Computed values

Crystal; Symmetry; System; Theory; Remark; Density of states within about 0.2 eV of the Fermi level [states/eV per atom]
RhCu4Zn5; #123; (110) face, 4.2 Å film; r2SCAN+SOC; doubtful; 0.431